| Crystal | Symmetry | Case | Method | Remark | Result |
|---|---|---|---|---|---|
| β-Si3N4 | P63/m | Pd on Si's site, net spin 3 μB at charge -1 and 2 μB at charge -2 | DD-r²SCAN | the spin is unsure; from an extrapolated curve; such barriers missed their lab check, and real ones can be far lower | classical capture barrier from the configuration-coordinate curves (hole capture at charge -2) 2.40 eV |
| m-HfO2 | - | H–F defect pair (H_i–F_O), on the O site with 3 Hf neighbours at a mean 2.08 Å, net spin 1 μB at charge +1 and 0 μB at charge 0, in a metastable form at charge +1 | HISS | one charge is never the lowest (negative U); one vibration describes it poorly; such barriers missed their lab check, and real ones can be far lower | classical capture barrier from the configuration-coordinate curves (electron capture at charge +1) 0.29 eV; Marcus capture barrier (electron capture at charge +1) 0.32 eV |
| diamond cubic Si | Fd-3m | interstitial Ti, net spin 3 μB at charge +1 and 2 μB at charge 0 | DFT (r2SCAN) | this level is far from its measurements; from an extrapolated curve; such barriers missed their lab check, and real ones can be far lower | classical capture barrier from the configuration-coordinate curves (electron capture at charge +1) 0.02 eV |
| monoclinic Ga2O3 | - | technetium-for-gallium substitution, 6-fold O-coordinated Ga site, mean distance 2.00 Å, total magnetic moment 1 μB for q = +3 and 2 μB for q = +2, metastable configuration for q = +3 | DD-r²SCAN | the host also self-traps holes; such barriers missed their lab check, and real ones can be far lower | classical capture barrier from the configuration-coordinate curves (hole capture at charge +2) 0.04 eV; Marcus capture barrier (hole capture at charge +2) 0.05 eV |